Simulation summary

According to r²SCAN, a Pd-on-Pt substitution in PtAl2 (platinum dialuminide) in Fm-3m (chemical-potential range limited by precipitation of the pure elements or by vacancies forming spontaneously, without other compounds as competing phases) (remark: not checked against measurements) has a solution energy of Pd under Pt-rich conditions, relative to bulk Pd of 1.00 eV and a solution energy of Pd under Al-rich conditions, relative to bulk Pd of -1.90 eV.

At the rev-vdW-DF2 level, a single Y atom adsorbed on the pristine β-Si3N4(0001) surface (remark: the same calculation in r2SCAN+rVV10 missed its lab check on metal adatoms; the adatom is metastable, as it's lower once it enters or rearranges the surface; the surface is metastable, as it has a lower form) shows an adsorption energy referenced to the isolated gas-phase atom (negative if bound) of -7.026 eV.

At the HSE06 on r²SCAN+rVV10 geometries level, Hf0.5Zr0.5O2 in the orthorhombic Pbcn structure (epitaxially strained to the (101) plane of the polar phase at +2% biaxial strain, in its own lowest-energy orientation, single Hf16Zr16O64 SQS) (remark: not checked against measurements) shows a calculated energy band gap of 6.4 eV.

At the RPBE on r²SCAN geometries level, Hf on Ru's site in RuSi in Pm-3m (rich limits set by the pure elements or spontaneous vacancies, ignoring other compounds) (remark: not checked against measurements; may not be converged with the cell's size) shows a solution energy of Hf under Ru-rich conditions, relative to bulk Hf of 1.51 eV and a solution energy of Hf under Si-rich conditions, relative to bulk Hf of 1.04 eV.